DFT results

crystal; system; method; remark; result
clean Ru(0001); "surface Ru atom (bonded to 9 Ru, and to 2 C of the adsorbate; 0.1 Å above the adsorbate-free surface's top heavy atom; one of 2 alike) beside intact adsorbed thiophene, coverage 0.99 × 10¹⁴ cm⁻²"; RPBE ΔSCF on r2SCAN+rVV10 geometries; "its lab check passed, but had no case like this; at best metastable, as a reacted form is lower"; "ruthenium 3d5/2 electron binding energy below the Fermi level after calibration against a single experimental peak 279.74 eV; ruthenium 3d5/2 core-electron binding energy shift (ΔCEBE) from the same level in the substrate -0.26 eV"
OH-terminated α-cristobalite SiO2(101) bearing 4.9 single Si–OH groups per square nanometer; "I atom (in HfI3; bonded to Hf; accepting an H bond from O; one of 3 alike) of the adsorbed product of the step O-H* + HfI4 → O-HfI3* + HI, coverage 0.61 × 10¹⁴ cm⁻²"; HSE06 ΔSCF on r2SCAN+rVV10 geometries; "not checked against measurements; the product may have lower forms"; I 3d5/2 core-electron binding energy shift (ΔCEBE) relative to I bound to Hf in an isolated HfI4 molecule -0.99 eV
the reaction Al(N(CH3)2)3* + TiCpCl3* → Al(N(CH3)2)3Cl* + TiCpCl2* on Al-terminated γ-TiAl(110); -; rev-vdW-DF2; this method puts whole depositions too far uphill; reaction energy with each species adsorbed separately -0.98 eV
bare amorphous InGaZnO4; "C atom (bonded to 3 H and C; C-C 1.53 Å; one of 3 alike) of intact adsorbed SiH3(NiPr2), coverage 0.86 per nm²"; PBEsol ΔSCF on r2SCAN+rVV10 geometries; "its lab check passed, but had no case like this; one small patch, and a learned potential made the glass; partly dissociated, with a bond stretched by over 18%; at best metastable, as a reacted form is lower; a bond of the surface opens"; C 1s BE (vs. E_vac of the adsorbate-free surface, one-point calibration to experiment) 291.01 eV